First-principles data

compound  system  theory  remark  result
(In, Ta) co-doped anatase TiO2 (2 In_Ti + 2 Ta_Ti in 8 f.u.)  lowest arrangement found, stress-free, space group P-1, the ideal anatase cell's axes a ≤ b, single domain at 0 K and fixed strain  r2SCAN+rVV10 with PBEsol's Born charges and ε∞  this method missed its lab check  permittivity between fields of ±1 MV/cm (along b) 44.6; polarization induced by 1 MV/cm (along b) 3.86 μC/cm²; energy density stored at 1 MV/cm (along b) 1.90 J/cm³
gaseous InF2  name: indium difluoride  binary-encounter-Bethe (BEB) theory on Hartree-Fock orbitals with an ωB97M-V threshold  not checked against measurements  total electron-impact ionization cross section at 12 eV 0.129 Å²; total electron-impact ionization cross section at 15 eV 0.319 Å²; total electron-impact ionization cross section at 20 eV 1.14 Å²; total electron-impact ionization cross section at 30 eV 2.63 Å²; total electron-impact ionization cross section at 50 eV 4.44 Å²; total electron-impact ionization cross section at 70 eV 5.21 Å²